Simulation summary

CaHfN2 [Imma], P-1 order by DFT (LDA) => near-Fermi-level density of states (DOS, window half-width ≈ 0.4 eV) 0.120 states/eV per atom
FeO2Br [C2/m, #12] by optPBE-vdW => near-Fermi-level density of states (DOS, window half-width ≈ 0.4 eV) 0.846 states/eV per atom, largest atomic spin magnetic moment 3.681 μ_B
Ba2CuAuAs2 (barium copper gold arsenide) [C2/m, #12] by mBEEF => near-Fermi-level density of states (DOS, window half-width ≈ 0.4 eV) 0.130 states/eV per atom
V2W4C3N3 [P3m1, #156], on the lattice of Nb2W4C3N3 by DFT (LDA) => near-Fermi-level density of states (DOS, window half-width ≈ 0.4 eV) 0.343 states/eV per atom
ordered Al0.5In0.5 [Fdd2, #43] by hybrid DFT (HSE06) => near-Fermi-level density of states (DOS, window half-width ≈ 0.4 eV) 0.411 states/eV per atom
Nb2WReS8 [Pmm2], Pmm2 order with 57% unlike pairs by GFN1-xTB (tight binding) => near-Fermi-level density of states (DOS, window half-width ≈ 0.4 eV) 0.448 states/eV per atom
In4Sn4SbAs3 [P-43m] by BEEF-vdW (remark: doubtful) => near-Fermi-level density of states (DOS, window half-width ≈ 0.4 eV) 0.350 states/eV per atom
NbMoSi (niobium molybdenum silicide) [Pnma, #62] by vdW-DF2 => near-Fermi-level density of states (DOS, window half-width ≈ 0.4 eV) 0.694 states/eV per atom
Ta2TiSiC4 [P3m1, #156], P3m1 order with 10% unlike pairs by v2-sregTM (remark: doubtful: the average over energy may be far from the value at the Fermi level itself, and can even change the other way) => near-Fermi-level density of states (DOS, window half-width ≈ 0.4 eV) 0.310 states/eV per atom
ordered VSe0.25S0.75Te [Cm, #8] by rev-vdW-DF2 => near-Fermi-level density of states (DOS, window half-width ≈ 0.4 eV) 0.681 states/eV per atom, near-EF spin polarization 4.75 %, largest atomic spin magnetic moment 0.834 μ_B
Hf7AlC2N2 [Pmm2, #25], at 12 GPa by DFT-PBEsol => near-Fermi-level density of states (DOS, window half-width ≈ 0.4 eV) 0.472 states/eV per atom
ScMn2B6 (scandium manganese boride) [Immm, #71], spins alternating (010) planes by DFT (LDA) => near-Fermi-level density of states (DOS, window half-width ≈ 0.4 eV) 0.426 states/eV per atom, largest atomic spin magnetic moment 0.786 μ_B
Ca2Ag8BiSb [P-4m2], +2.25% shear strain between [100] and [001] by DFT (LDA) => near-Fermi-level density of states (DOS, window half-width ≈ 0.4 eV) 0.340 states/eV per atom
Hf8Ru3Zn intermetallic [P4/mmm, #123] by optB86b-vdW => near-Fermi-level density of states (DOS, window half-width ≈ 0.4 eV) 0.829 states/eV per atom
rock-salt lutetium monobismuthide by HISS => near-Fermi-level density of states (DOS, window half-width ≈ 0.4 eV) 0.091 states/eV per atom
ordered Hf0.8Ti0.2SeTe [P3m1, #156], +1.5% uniaxial strain along [1-100], other dimensions held by hybrid DFT (HSE06) => near-Fermi-level density of states (DOS, window half-width ≈ 0.4 eV) 0.175 states/eV per atom